First-principles data

Calculations on GeO6SiTi (P2, monoclinic) with rigid-ion Morse (force field) yield a volume per atom of 17 A^3/atom.
Calculations on Ga3InP3Sb (Pmm2, orthorhombic) (uniaxial [100] strain of +1.2%) with DFT-PBE yield a DOS near E_F (about ±0.2 eV) of 0.014 states/eV per atom, an E_strained − E_unstrained of 0.985 meV atom⁻¹ and a σ (uniaxial, tension positive) of 1.145 GPa.